{"compound": "monoclinic barium iridate (BaIrO3)", "space_group": "C2/c", "system": "(010) facet", "method": "r²SCAN", "electron work function [eV]": 3.55}
{"compound": "monoclinic CuO6PaSr2", "space_group": "P2_1/c", "method": "r²SCAN", "mass loss as O2 in the first decomposition step [%]": 1.4}
{"compound": "rhombohedral C6NaY11", "space_group": "R-3m", "method": "r²SCAN", "remark": "the magnetic order is undecided", "magnetization M [μB per atom]": 0.01}
{"compound": "rhombohedral AlLiMg2Se3Te", "space_group": "R-3m", "method": "r2SCAN+rVV10", "magnetization M [μB per atom]": 0.00}
{"compound": "tetragonal GaInLi2Mg12S16", "space_group": "P4/mmm", "method": "r²SCAN", "density [g cm⁻³]": 2.95, "energy above the convex hull of competing phases [meV per atom]": 31, "E_coh per atom [eV atom⁻¹]": 3.90}
{"compound": "tetragonal ordered ScSe0.8S0.2", "space_group": "I4/m", "method": "r²SCAN", "bulk modulus [GPa]": 86}
{"compound": "hexagonal B2HfN2SnZr3", "space_group": "P6_3mc", "method": "GGA-PBEsol", "G [GPa]": 135, "elastic modulus [GPa]": 331}
{"compound": "Tl2SrO2", "space_group": "P63/mmc", "method": "HSE", "calculated minimum direct energy gap [eV]": 2.32, "calculated Eg (with SOC) [eV]": 2.19}
{"compound": "tetragonal C3Nb2Ta", "space_group": "I4/mmm", "method": "r²SCAN", "magnetization M [μB per atom]": 0.00}
{"compound": "hexagonal AsCaLi", "space_group": "P6_3mc", "method": "HSE", "calculated minimum direct energy gap [eV]": 1.58, "calculated Eg (with SOC) [eV]": 1.54}
{"compound": "monoclinic Be4Se5Zn", "space_group": "P2_1", "method": "r2SCAN+rVV10", "calculated energy gap [eV]": 3.40}
{"compound": "(100)-oriented monoclinic AlBiMn2O8Pb surface", "space_group": "C2/m", "method": "r2SCAN+U+rVV10", "surface formation energy [J/m2]": 0.33}
{"compound": "SrLa2Pd3S4", "space_group": "I-42d", "method": "r²SCAN", "density [g cm⁻³]": 6.40, "energy above the convex hull of competing phases [meV per atom]": 273, "E_coh per atom [eV atom⁻¹]": 4.85}
{"compound": "hexagonal Ag5Sc", "space_group": "P-62m", "method": "r²SCAN", "density [g cm⁻³]": 9.06, "energy above the convex hull of competing phases [meV per atom]": 56, "E_coh per atom [eV atom⁻¹]": 3.16, "density of states at the Fermi energy [per eV per atom]": 0.56}
{"compound": "triclinic ordered CoSe0.375S1.625", "space_group": "P1", "method": "r²SCAN", "max. atomic moment [Bohr magnetons]": 1.16, "magnetic polarization J [T]": 0.27, "absolute spin polarisation at the Fermi level [%]": 100, "energy by which FM order is favored over the best competing order [meV per magnetic atom]": 21}
{"compound": "Co3NiSi4", "space_group": "P1", "system": "dilute Sb solute", "method": "r²SCAN", "Sb solution enthalpy [eV]": 2.75, "enthalpy of solution of Sb at saturation [eV]": 2.75, "lattice volume change per dissolved antimony atom [Å³]": 10.6, "excess of the dissolution enthalpy at saturation over its element-referenced value [eV]": 0.00}